* Cu3Au-type Ni3Sn: DFT-PBEsol (remark: doubtful) electron-phonon coupling strength λ 0.094, electron mean free path at 300 K 19.04 nm
* Ba4Si2Se3S5 (P1, no. 1): DFT-PBEsol formation energy -1.60 eV per atom
* TiSe (titanium monoselenide) (Pnma, no. 62): DFT-PBEsol (remark: doubtful) electrical resistivity at 300 K 62.2 μΩ·cm
* BaNiCuSi (P6_3mc, no. 186): WC (remark: doubtful: it includes the strain energy of another functional's geometry) formation energy -0.36 eV per atom